Simulation summary

amorphous Al2O3 between Mo(110) electrodes with 6.2 more O per nm², mean line of the regular Al atoms 3 to 5.5 Å from the metal in the amorphous Al2O3 in a stack | PBEsol on r²SCAN geometries (remark: one small model of the interface; the stack has a lower, rebuilt form; the frozen core made Al's shifts 12% off in test molecules) | σ of the initial-state Al 2p core-level shifts over atoms 0.25 eV
amorphous Al2O3 capacitor with TiN(001) electrodes and 5.2 excess O atoms per nm², mean line of the regular Al atoms 3 to 5.5 Å from the metal in the amorphous Al2O3 in a stack | PBEsol on r²SCAN geometries (remark: one small model of the interface; the stack has a lower, rebuilt form; the frozen core made Al's shifts 12% off in test molecules) | σ of the initial-state Al 2p core-level shifts over atoms 0.33 eV